crystal	space group	case	theory	density of electronic states g(E) within roughly 0.4 eV on either side of the Fermi level [states/eV per atom]
CuYSi	#47	neutral Va_Cu, 24-atom cell	hybrid DFT (HSE06)	0.381